Calculated properties

crystal & space group & case & theory & result \\
\hline
orthorhombic Ni$_{3}$CoSi$_{8}$ & Cmmm, No. 65 & Ag substituting for Ni (Ag$_{Ni}$) (site 1 of 2), 1 out of 6 & DFT (PBEsol) & a-axis lattice constant 7.721 angstrom; cell length b 10.78 angstrom; cell parameter along the c axis 3.853 angstrom; average distance from the dopant site to its 8 nearest neighbors 2.491 angstrom; ΔV/V (per-atom volumes) 4.538 % \\
trigonal CdZn$_{2}$Hg$_{3}$S$_{3}$Se$_{3}$(10$\bar{1}$0) surface & P31m, No. 157 & thickness t = 18.5 Å & DFT (r2SCAN) & surface energy per unit area 0.27 J m⁻² \\